AlMe3 adsorbed on bare Ru(10-10), undissociated, 1.09 molecules/nm² by r2SCAN+rVV10 (remark: partly dissociated, with a bond stretched by over 18%; at best metastable, as a reacted form is lower in r2SCAN+rVV10) -> net Bader charge of the adsorbate 0.53 e, adsorption-induced work function change -0.55 eV
NH3 adsorbed at the bare (001) facet of anatase-phase TiO2, undissociated, 0.78 molecules/nm² by r2SCAN+rVV10 (remark: the real surface's reconstruction is left out; a bond of the surface opens) -> net Bader charge of the adsorbate 0.13 e, adsorbate-induced shift of the vacuum level -0.14 eV
MoN on Mo(110) by rev-vdW-DF2 -> net Bader charge of the adsorbate -0.95 e, work function change upon adsorption at one adsorbate per 1.12 nm² -0.38 eV, wavenumber of the stiffest harmonic adsorbate mode 503 cm^-1
CFO adsorbed on Rh(211) by rev-vdW-DF2 -> net Bader charge of the adsorbate -0.39 e, work function change upon adsorption at one adsorbate per 1.07 nm² 0.39 eV, wavenumber of the stiffest harmonic adsorbate mode 1446 cm^-1
O(ads) on Ir(111) with an existing CH2CHCH2 coverage of 1.9 nm⁻², 1.03 nm² surface supercell by rev-vdW-DF2 -> net Bader charge of the adsorbate -0.80 e, work function change upon adsorption, ΔΦ 0.10 eV, wavenumber of the stiffest harmonic adsorbate mode 488 cm^-1
Si(OEt)4 adsorbed on hydroxylated monoclinic HfO2(-111), with 2.3 terminal OH and 2.3 bridging OH per nm², undissociated, 0.76 molecules/nm² by r2SCAN+rVV10 -> net Bader charge of the adsorbate 0.14 e, adsorbate-induced shift of the vacuum level -0.60 eV
BuOH adsorbed on α-cristobalite SiO2(101) with 4.9 single silanols per nm², undissociated, 0.61 molecules/nm² by r2SCAN+rVV10 -> net Bader charge of the adsorbate 0.04 e, adsorbate-induced shift of the vacuum level -0.33 eV